Calculated properties

When Ni at the Ti position in rutile TiO$_{2}$ [P4$_{2}$/mnm, no. 136] (charge +1, spin 1/2, about C1 symmetry, nucleus: Ti with 6 O at 1.80 to 2.19 Å, 2.19 Å from the atom with the most spin) is calculated with hybrid DFT (HSE06) (remark: hardly checked against measurements for such a metal; this charge is never the stable one; the ground state is unsure), the ⁴⁷Ti hyperfine matrix eigenvalue with the smallest absolute value is 2.22 MHz, the principal value of A(⁴⁷Ti) with the second-largest magnitude is 2.50 MHz, the ⁴⁷Ti hyperfine matrix eigenvalue with the largest absolute value is 2.80 MHz and the a$_{iso}$^core(⁴⁷Ti) is -0.66 MHz.